Computed values

compound & symmetry & system & method & remark & result \\
\hline
CdMgTeS & #6 & +1.8% shear deformation between [001] and [010] & PET-MAD-S 1.6 (machine-learned potential) & - & lowest optical phonon at the zone centre (negative if imaginary) 27.58 cm⁻¹ \\
ZnTi$_{5}$ & #123 & - & DFT-PBEsol & - & lowest optical phonon at the zone centre (negative if imaginary) 98.25 cm⁻¹; resistivity from phonons at 300 K (in the basal plane) 69.50 μΩ cm; resistivity from phonons at 300 K (along c) 96.02 μΩ cm; electron-phonon coupling constant λ 1.146; electrons' mean free path at 300 K 1.544 nm \\
In$_{2}$Ca$_{2}$S$_{5}$ & #164 & +1.6% biaxial strain parallel to (0001), zero out-of-plane strain & HSE06+D3 & - & lowest optical phonon at the zone centre (negative if imaginary) 26.37 cm⁻¹ \\
W$_{2}$STe$_{3}$ & #164 & - & r2SCAN+rVV10 & - & lowest optical phonon at the zone centre (negative if imaginary) 14.22 cm⁻¹ \\
Co$_{2}$MnMg & #123 & ε$_{biax}$ = -1.5% in the (001) plane & DFT-HSE06 & doubtful: it relaxed to a cell whose proportions differ from the given one's by over 8% & lowest optical phonon at the zone centre (negative if imaginary) 121.3 cm⁻¹ \\
Cu$_{2}$Pd & #12 & +2.4% [100] uniaxial strain, lateral dimensions fixed & MEAM (force field) & - & lowest optical phonon at the zone centre (negative if imaginary) 103.9 cm⁻¹ \\
RuMo$_{2}$Ti & #139 & - & DFT-PBEsol & - & lowest optical phonon at the zone centre (negative if imaginary) 139.2 cm⁻¹; resistivity from phonons at 300 K (in the basal plane) 16.42 μΩ cm; resistivity from phonons at 300 K (along c) 30.30 μΩ cm; electron-phonon coupling constant λ 0.306; electrons' mean free path at 300 K 10.04 nm \\
ZnCd$_{3}$Se$_{4}$ & #38 & - & DFT-HSE06 & - & lowest optical phonon at the zone centre (negative if imaginary) 37.94 cm⁻¹ \\
ZnIrNbMg & #216 & - & DFT-r2SCAN & - & lowest optical phonon at the zone centre (negative if imaginary) 113.1 cm⁻¹ \\
KAsS$_{2}$ & #164 & - & DFT (LDA) & - & lowest optical phonon at the zone centre (negative if imaginary) 62.01 cm⁻¹ \\
LiRhF6 & R-3 & - & DFT-PBEsol & - & lowest optical phonon at the zone centre (negative if imaginary) 82.80 cm⁻¹ \\
GaHg$_{2}$NaS$_{4}$ & #121 & at the lattice parameters of AgHg$_{2}$GaS$_{4}$ & DFT-r2SCAN & - & lowest optical phonon at the zone centre (negative if imaginary) 21.44 cm⁻¹ \\